| formula | space group | system | theory | result |
|---|---|---|---|---|
| monoclinic Pt3Si(110) | - | - | RPBE | adsorption energy of COOH by RPBE -0.81 eV; adsorption energy of COOH less that of HCOO by RPBE -0.08 eV; adsorption energy of HCOO by RPBE -0.74 eV |
| tetragonal platinum indium phosphide (Pt5InP) | P4/mmm | (001)-oriented surface | RPBE | adsorption energy of COOH by RPBE -0.44 eV; adsorption energy of HCOO by RPBE -0.53 eV; adsorption energy of COOH less that of HCOO by RPBE 0.10 eV |